Simulation summary

rocksalt-structured AlN with 8.33% of its cation sites taken by B and 8.33% by Gd, 0 GPa, Al40B4Gd4N48 quasirandom supercell, single configuration by LDA (remark: the same calculation in r2SCAN+rVV10 missed its lab check) => total energy relative to the wurtzite structure 283.5 meV per formula unit
layered hexagonal (held flat) Zn0.67Mg0.33O with Y on 12.5% of the cation sites and compensating vacancies on 6.25% of the cation sites, stress-free, one quasi-random Zn23Mg16Y6O48 cell by r2SCAN (remark: not checked against measurements) => total energy relative to the wurtzite structure 19.7 meV per formula unit